DFT results

Q: What does one-shot HSE06 on r2SCAN+rVV10 orbitals and geometries give for a free-standing (-101) slab of monoclinic (P21/c) Hf<sub>0.5</sub>Zr<sub>0.5</sub>O<sub>2</sub> with 7 cation layers (interleaved Hf and Zr atomic planes, adsorbate-free) (remark: not checked against measurements; the k-mesh can miss a band edge)?
A: The ionization energy averaged over both surfaces is 7.50 eV, the E<sub>ea</sub> averaged over the two sides is 1.80 eV and the theoretical energy gap (counting any surface states) is 5.70 eV.

Q: What does r2SCAN+rVV10 give for a polar o-phase (Pca21) ZrO<sub>2</sub> (111) film with 5 layers of metal ions and vacuum on both sides (top and bottom surfaces each with 3 adsorbed NH<sub>3</sub> per 46 Å² cell, polar direction c) (remark: the same calculation in HSE06 missed its lab check; sensitive to the arrangement of H; the k-mesh can miss a band edge)?
A: The depth of the bulk valence band maximum below the vacuum level of the positive polar face is 3.97 eV and the ionization energy from the bulk VBM at the negative polar surface is 5.28 eV.